Simulation summary

r2SCAN run on PdZn3 (I4/mmm) finished: computed band gap = 0.00 eV
PBEsol run on Y3IrNi2Al3 (P-62m), (10-10) surface, 6.0 Å film finished: computed band gap = 0.00 eV
LDA run on Pb₅Se₄Te (Immm, no. 71), (010)-oriented surface, 9.3 Å slab finished: computed band gap = 0.73 eV
r2SCAN run on CaAg₂In (Fm3̄m, no. 225) finished: computed band gap = 0.00 eV
HSE06 run on WHfTeS₃ (Cm, no. 8) finished: computed band gap = 0.00 eV
HSE06 run on Sn₃Pb₃O₈ (Pm, no. 6) finished: computed band gap = 0.75 eV
r2SCAN run on Sc4Pd2NiZn (R-3m), (11-20) surface, 6.9 Å film finished: computed band gap = 0.00 eV
HISS run on Nb₂MnSi₂ (P4/mbm, no. 127), (100)-oriented surface, 6.3 Å slab (remark: not the ground state) finished: computed band gap = 0.00 eV
HSE06 run on MgRh₂Si (Fm3̄m, no. 225), (110)-oriented surface, 8.4 Å slab finished: computed band gap = 0.00 eV
r2SCAN run on MgScRhPd (F4̄3m, no. 216), (110)-oriented surface, 8.9 Å slab finished: computed band gap = 0.00 eV
HSE06 run on MnCoGe (P6₃/mmc, no. 194), (101̄0)-oriented surface, 13.9 Å slab finished: computed band gap = 0.00 eV
r2SCAN run on tetragonal Ag₂CdI₄ (I4̄2m, no. 121) finished: computed band gap = 2.28 eV